Computed values

amorphous InGaZnO4, Ga atom (bonded to 5 O; 2.34 Å from the defect) at an O vacancy holding two H (charge +2; as one H on metal and a hydroxyl; the missing O was bonded to 2 In, 1 Ga and 1 Zn; nearest metals In at 2.0 Å, Zn at 2.1 Å, Ga at 2.3 Å, In at 2.8 Å and Zn at 3.2 Å) / DFT-r2SCAN (remark: not checked against measurements; a learned potential made the glass; without the cell's charged background, about 0.2 eV higher per unit of positive charge; with the core hole its sign may differ) / initial-state Ga 1s core-level shift (CLS) from the mean Ga binding energy in the defect-free film: 0.12 eV / initial-state Ga 1s core-level shift (CLS) from the same atom's binding energy in the pristine structure: 0.34 eV
amorphous Ga2O3, Ga atom (bonded to 6 O; 3.99 Å from the defect) at an O vacancy (charge 0; the missing O was bonded to 3 Ga; nearest metals Ga at 1.2 Å, Ga at 1.9 Å, Ga at 2.5 Å, Ga at 3.3 Å and Ga at 3.4 Å) / DFT-r2SCAN (remark: not checked against measurements; a learned potential made the glass; includes a lasting rearrangement of the glass; with the core hole its sign may differ) / initial-state Ga 1s core-level shift (CLS) from the mean Ga binding energy in the defect-free film: -0.30 eV / initial-state Ga 1s core-level shift (CLS) from the same atom's binding energy in the pristine structure: 0.21 eV